Q: What does r2SCAN+rVV10 give for K2TiTeS2 [Cmcm]?
A: The K 3p electron count per atom (filled states) is 6.0, the occupied K 3p band centre relative to the VBM is -13.82 eV, the Ti 3d electron count per atom (filled states) is 2.7, the occupied Ti 3d band centre relative to the VBM is -2.55 eV, the Te 5s electron count per atom (filled states) is 1.8 and the occupied Te 5s band centre relative to the VBM is -9.91 eV.

Q: What does r²SCAN give for V2CSb [P63/mmc]?
A: The Sb 5p electron count per atom (filled states) is 3.5 and the centre of gravity of the occupied Sb 5p states with respect to the Fermi energy is -4.22 eV.

Q: What does r²SCAN give for Y4Pd3Ge [Pmm2]?
A: The Y 4d electron count per atom (filled states) is 1.9, the centre of gravity of the occupied Y 4d states with respect to the Fermi energy is -2.25 eV, the Pd 4d electron count per atom (filled states) is 9.3, the centre of gravity of the occupied Pd 4d states with respect to the Fermi energy is -3.51 eV, the Ge 4s electron count per atom (filled states) is 1.4 and the centre of gravity of the occupied Ge 4s states with respect to the Fermi energy is -8.60 eV.

Q: What does r²SCAN give for Ga12 Ir1 Sc4 [No. 229]?
A: The Ga 4p electron count per atom (filled states) is 2.2 and the centre of gravity of the occupied Ga 4p states with respect to the Fermi energy is -3.78 eV.